DFT results

Titanium-site hafnium (Hf$_{\mathrm{Ti}}$) in C54 titanium digermanide in Fddd, no. 70 (25% Hf) was studied in DFT (PBEsol), where its density of states within about 0.4 eV of the Fermi level equals 0.365 states/eV per atom.
The (0001) surface plane of InO$_3$Sc in R$\bar{3}$, no. 148 (9.6 Å film) was studied in DFT (PBEsol), where its calculated smallest direct gap equals 2.959 eV.
Within DFT (PBEsol), B$_6$CsH$_6$K in F$\bar{4}$3m, no. 216 is found to have a bulk modulus of 15 GPa.
Within DFT (PBE), bismuth-site germanium (Ge$_{\mathrm{Bi}}$) in a sheet of Bi$_2$MnSe$_2$Te$_2$ (1 in 8) (remark: doubtful) is found to have a work function of 5.1 eV.
Within PET-MAD-S 1.6 (machine-learned potential), BaCCd$_2$Te in P3m1, no. 156 is found to have a shear modulus (Hill average) of 26.15 GPa, a Young's modulus (Hill average) of 66.90 GPa, an elastic constant C11 of 77.64 GPa, an elastic constant C12 of 32.44 GPa, an elastic constant C13 of 35.82 GPa and an elastic constant C33 of 93.56 GPa.
Within DFT (PBE), K2WBr3Cl3 in Fmm2 (remark: doubtful) is found to have a density of states within about 0.4 eV of the Fermi level of 0.768 states/eV per atom.
A 2D sheet of HfS$_6$Sn$_2$ in R$\bar{3}$, no. 148 (2 layers) was studied in HSE06@PBE, where its electron affinity equals 5.5 eV.
The (110) surface of FeNiB2 in Amm2 (5.2 Å film) was studied in DFT (PBEsol), where its net magnetic moment equals 0.2 μB/atom.